formula	space group	system	functional	remark	result	measured
Ba2SrTi3O9	Cmmm, orthorhombic	-1.2% strain applied along the [100] axis	r²SCAN	-	longest distance from Ba to its first shell of neighbours 2.864 Å; mean transverse strain 0.279 %	-
ordered Ta2.5Nb0.5Sb	P-4m2, tetragonal	(001) biaxial strain, ε = -2%	r²SCAN	-	strain normal to the (001) plane 1.210 %	-
Y2GeSnO7	Cm, monoclinic	-	PBE	-	mean electron mass 0.46 m_e	-
Zn3CTe	Pmmm	at 4 GPa	PET-OMAD-S (machine-learned potential)	-	volume 16 Å³/atom	-
ZnO	P63/mmc	-	PBE+D3(BJ)	-	energy of formation -1.2 eV/atom	ZnO (zincite, P63mc): formation enthalpy = -348.3 kJ/mol (298 K)
Al2SeS	P-6m2	+2.25% biaxial strain in the (0001) plane	PBE+D3(BJ)	without LO-TO splitting	top optical phonon 470 cm-1	-
WC-type tantalum(III) nitride	-	(0001) biaxial strain, ε = +2.4%	r²SCAN	without LO-TO splitting	top optical phonon 518 cm-1	-
YHfRu2	P4/mmm	-	PBE	-	density 10.65 g/cm³; mean distance to the nearest neighbour 2.838 Å; lattice constant a 3.300 Å; lattice constant c 6.726 Å; mean distance from the Y site to its 8 nearest neighbours 2.959 Å	-